DFT results

HfZr$_{6}$N$_{7}$ in C2/m, No. 12, neutral $\mathrm{v_{N}}$ center (site 2 of 4), 28-atom host supercell; GGA-PBEsol; mean density of states in a window of roughly ±0.4 eV centred on E$_{F}$: 0.327 states/eV per atom
epsilon-Fe$_{5}$Al$_{8}$, $\mathrm{Zn_{Fe}}$ center (13-fold site), 1 out of 10; HSE06; mean density of states in a window of roughly ±0.4 eV centred on E$_{F}$: 0.281 states/eV per atom; spin polarization near the Fermi level: -1.13 %; net μ$_{spin}$ per cell: 20.8 μB; maximum site-projected spin moment: 2.880 μB
Ti$_{2}$MoSb in P4/mmm, No. 123; r2SCAN+D3(BJ)-ATM+SOC; mean density of states in a window of roughly ±0.4 eV centred on E$_{F}$: 0.652 states/eV per atom
L10 MnAl, $\mathrm{As_{Al}}$ center, 1 out of 16; r2SCAN+rVV10; mean density of states in a window of roughly ±0.4 eV centred on E$_{F}$: 0.497 states/eV per atom; spin polarization near the Fermi level: -33.64 %; maximum site-projected spin moment: 2.845 μB
Ti$_{2}$PtSiGe in Pmc2$_{1}$, No. 26; HSE12s; mean density of states in a window of roughly ±0.4 eV centred on E$_{F}$: 0.421 states/eV per atom; mixing enthalpy with respect to P4/mbm Ti$_{2}$PtSi$_{2}$ and P4/mbm Ti$_{2}$PtGe$_{2}$: -0.528 meV per atom
YNi2GeP in I4mm, neutral Ge vacancy, 25-atom cell; GGA-PBEsol; mean density of states in a window of roughly ±0.4 eV centred on E$_{F}$: 0.609 states/eV per atom
Pd$_{7}$ZnAs$_{2}$Te$_{2}$ in I4/mmm, No. 139; r²SCAN; mean density of states in a window of roughly ±0.4 eV centred on E$_{F}$: 0.386 states/eV per atom
WRu$_{5}$Al$_{4}$ in P4/mmm, No. 123, neutral $\mathrm{Ru_{Al}}$ center (next to 5 Al, 8 Ru and 1 W), 40-atom host supercell; r2SCAN+SOC; mean density of states in a window of roughly ±0.4 eV centred on E$_{F}$: 0.642 states/eV per atom
La$_{2}$Ag$_{4}$ZnGa$_{3}$ in P-4m2, No. 115, neutral $\mathrm{Zn_{Ag}}$ center (site 2 of 3), 30-atom host supercell; LDA; mean density of states in a window of roughly ±0.4 eV centred on E$_{F}$: 0.614 states/eV per atom
TiSnPt2Se8 in P3m1, neutral Se vacancy (site 1 of 8), 36-atom cell; rVV10; mean density of states in a window of roughly ±0.4 eV centred on E$_{F}$: 0.371 states/eV per atom
Mg$_{5}$RhCu in C2/m, No. 12; HSE06; mean density of states in a window of roughly ±0.4 eV centred on E$_{F}$: 0.338 states/eV per atom
FeIr$_{2}$Ni$_{8}$ in C2/m, No. 12; BLYP; mean density of states in a window of roughly ±0.4 eV centred on E$_{F}$: 1.310 states/eV per atom; spin polarization near the Fermi level: -26.19 %; maximum site-projected spin moment: 2.841 μB
MgAuP in P3m1, No. 156, neutral $\mathrm{v_{P}}$ center (7-fold site), 24-atom host supercell; LDA (remark: doubtful); mean density of states in a window of roughly ±0.4 eV centred on E$_{F}$: 0.203 states/eV per atom
BaYPt$_{2}$P$_{2}$ in P-3m1, No. 164, neutral $\mathrm{v_{Y}}$ center, 24-atom host supercell; r²SCAN; mean density of states in a window of roughly ±0.4 eV centred on E$_{F}$: 0.497 states/eV per atom
Cu$_{2}$Ti$_{3}$CrS$_{8}$ in R-3m, No. 166; GGA-PBEsol (remark: not the ground state); mean density of states in a window of roughly ±0.4 eV centred on E$_{F}$: 0.408 states/eV per atom; maximum site-projected spin moment: 2.519 μB
antiperovskite Co$_{4}$N, $\mathrm{Zn_{Co}}$ center (12-fold site), 1 out of 32; optB86b-vdW; mean density of states in a window of roughly ±0.4 eV centred on E$_{F}$: 1.185 states/eV per atom; spin polarization near the Fermi level: -65.07 %; net μ$_{spin}$ per cell: 45.81 μB; maximum site-projected spin moment: 1.901 μB
TiMoSe$_{2}$Te$_{2}$ in P3m1, No. 156, $\mathrm{S_{Se}}$ center (site 4 of 4), 1 out of 12; MN15-L; mean density of states in a window of roughly ±0.4 eV centred on E$_{F}$: 0.404 states/eV per atom
kappa-Zr$_{9}$Mo$_{4}$O$_{3}$; LDA; mean density of states in a window of roughly ±0.4 eV centred on E$_{F}$: 0.709 states/eV per atom
Ti$_{5}$In$_{2}$Sb in I4/mmm, No. 139, neutral $\mathrm{v_{Sb}}$ center, 32-atom host supercell; LDA; mean density of states in a window of roughly ±0.4 eV centred on E$_{F}$: 1.099 states/eV per atom
V$_{2}$PtSi$_{2}$ in P4/mbm, No. 127, $\mathrm{Hf_{V}}$ center, 1 out of 12; GGA-PBEsol; mean density of states in a window of roughly ±0.4 eV centred on E$_{F}$: 0.740 states/eV per atom
LaNiGa in P63/mmc, neutral Ni vacancy, 24-atom cell; TM; mean density of states in a window of roughly ±0.4 eV centred on E$_{F}$: 1.038 states/eV per atom
linzhiite (FeSi$_{2}$), $\mathrm{Pt_{Si}}$ center, 12.5% Pt-doped; r2SCAN+SOC (remark: doubtful: the average over energy may be far from the value at the Fermi level itself, and can even change the other way); mean density of states in a window of roughly ±0.4 eV centred on E$_{F}$: 0.431 states/eV per atom
NbNiSi$_{2}$ in P4/nmm, No. 129; HSE06; mean density of states in a window of roughly ±0.4 eV centred on E$_{F}$: 0.253 states/eV per atom; spin polarization near the Fermi level: -24.78 %; maximum site-projected spin moment: 0.546 μB
MgPd$_{2}$Cu in P4/mmm, No. 123, neutral $\mathrm{B_{i}}$ center, 32-atom host supercell; r²SCAN; mean density of states in a window of roughly ±0.4 eV centred on E$_{F}$: 0.250 states/eV per atom